| Formula | Space group | Case | Theory | Remark | Result |
|---|---|---|---|---|---|
| In3Zn2 | P4/mbm | (100) surface plane, 7.2 Å film | r2SCAN | - | average distance from each atom to its closest neighbor 2.757 angstrom; distance between the top and bottom atomic planes of the slab 5.851 angstrom; minimum atomic pair distance r_min 2.586 angstrom |
| FeMnCr6 | P4/mmm | iron-site nickel (Ni_Fe), 1 in 4 | r2SCAN | doubtful | average distance from the dopant site to its 8 nearest neighbors 2.573 angstrom |
| AlIn5N5As | P1 | indium-site gallium (Ga_In) (site 3 of 5), 1 in 10 | SG4 | doubtful: it includes the strain energy of another functional's geometry | energy of substitution -0.23 eV |
| Ir5Ta3 | Cmmm | - | r2SCAN | - | lattice constant a 7.727 angstrom; cell length b 8.063 angstrom; c 3.965 angstrom |
| Ti2NAs | R3m | neutral vacancy on the titanium sublattice (V_Ti) (site 1 of 2), 28-atom cell, from the pure elements | PET-OMat-S (machine-learned potential) | - | E_form 2.93 eV |
| rutile tin(IV) oxide | - | (101) surface plane, 5.3 Å film | PBEsol | - | surface energy γ 1.45 J/m^2 |
| BiCuBaTe3 | P-1 | neutral copper on the bismuth site (Cu_Bi), 36-atom cell, from the pure elements | AM05 | doubtful: it includes the strain energy of another functional's geometry | E_form 1.44 eV |
| Nb4O5 | P42/nmc | (001) surface, 4.8 Å film | SG4 | - | vacuum work function 3.89 eV |
| Sn3HfS7Se | R3m | tin-site gallium (Ga_Sn), 1 in 12 | r2SCAN | - | lattice constant a 7.430 angstrom; c 18.00 angstrom; average distance from the dopant site to its 6 nearest neighbors 2.520 angstrom; per-atom volume change ΔV/V_0 -1.041 % |
| AlTa4Si | I422 | (100) surface plane, 12.4 Å film | r2SCAN+SOC | - | D(E) averaged from about 0.2 eV below to about 0.2 eV above E_F 0.675 states/eV per atom |
| ZrSn2S4Se2 | C2/m | I substituting for Se, 1 in 12 | HSE06+D3(BJ) | - | theoretical maximum bandgap in the neighbourhood of the Fermi energy 1.072 eV; theoretical energy gap between occupied and unoccupied states 0.000 eV |
| titanium monosulphide | P63/mmc | sulfur-site chlorine (Cl_S), 1 in 18 | r2SCAN | - | lattice constant a 3.265 angstrom; c 6.442 angstrom; average distance from the dopant site to its 6 nearest neighbors 2.571 angstrom; per-atom volume change ΔV/V_0 0.281 % |